Calculated properties

EAM (force field) run on Mg4Co (#72) (remark: doubtful: it relaxed to a cell whose proportions differ from the given one's by over 8%; without LO-TO splitting) finished: highest zone-center phonon frequency = 288 cm-1
PET-OMAD-S (machine-learned potential) run on Rb2CdPbTe4 (I-42m) (remark: without LO-TO splitting) finished: highest zone-center phonon frequency = 156 cm-1
PET-OMAD-S+D3(BJ) (machine-learned potential) run on Ba3Bi2As4 (#15) (remark: without LO-TO splitting) finished: highest zone-center phonon frequency = 190 cm-1
DFT-PBEsol run on NaBaCdAs (#129) (remark: without LO-TO splitting) finished: highest zone-center phonon frequency = 150 cm-1